Computed values

We ran r²SCAN+rVV10 on LaZnPO (space group P4/nmm) and found that its magnetic moment per atom is 0.00 μB per atom.

We ran r2SCAN meta-GGA on lithium zinc phosphide (LiZn4P11) (space group F-43m) and found that its formation energy is 0.04 eV atom⁻¹.

When CdInAsTe (space group Pmn21) is calculated with r²SCAN+rVV10, the formation energy is -0.41 eV atom⁻¹.

We ran r2SCAN meta-GGA on TaNbO5 (space group C2) and found that its G is 70 GPa and its Young modulus is 179 GPa.

When strontium calcium tungsten oxide (SrCa2WO6) (space group R3) is calculated with HSE06 hybrid DFT, the average volume per atom is 13.7 Å³ per atom.

We ran r2SCAN meta-GGA on chromium arsenide (CrAs2) (space group C2/m) (spin-unpolarized) and found that its G is 97.6 GPa and its Young modulus is 237 GPa.

We ran r2SCAN meta-GGA on strontium plutonium oxide (SrPu2O4) (space group Pnma) and found that its formation energy is -3.28 eV atom⁻¹.

When cesium palladium telluride (CsPd9Te4) (space group I4/mcm) is calculated with r2SCAN meta-GGA, the calculated band gap Eg is 0.00 eV.

When the ArHgXe34 (11-23) surface (space group P-6m2) is calculated with r²SCAN+rVV10, the surface energy is 0.07 J m-2.

We ran r²SCAN+rVV10 on Cu2TiMo3Se8 (space group R-3m) and found that its formation energy is -0.66 eV atom⁻¹.

When ordered Mg0.5Cd1.5Sb4SiBr8 (space group P3m1) is calculated with r²SCAN+rVV10, the magnetic moment per atom is 0.00 μB per atom.

We ran HSE06 hybrid DFT on BeHPO4·H2O (space group P1) and found that its calculated band gap Eg is 7.46 eV.

We ran HSE06+D3 on Bi3B5O12 (space group Pnma) and found that its formation energy is -2.08 eV atom⁻¹.

We ran r2SCAN meta-GGA on lead titanium oxide (Pb2Ti3O8) (space group Pbam) and found that its bulk modulus K is 25 GPa.

When the (01-18) surface of TlFe(CO3)(SeO3) (space group R3) is calculated with r²SCAN+U+rVV10 (remark: may be polar), the surface energy is 0.56 J m-2.

When gallium rhenium oxide (GaReO5) (space group I-4) is calculated with a learned potential, on slabs that it relaxed and DFT didn't, the ⟨γ⟩_Wulff (MLIP-relaxed slabs, not DFT-relaxed) is 0.38 J m-2, the Wulff area fraction of the main facet family from slabs relaxed with a machine-learning potential but not with DFT is 69 %, the Wulff shape flatness (MLIP-relaxed slabs, no DFT relaxation) is 1.35, the elongation of the Wulff construction from slabs optimized with a machine learning interatomic potential but not with DFT is 1 and the sphericity of the equilibrium crystal shape from slabs relaxed with a machine-learning potential rather than DFT is 0.90.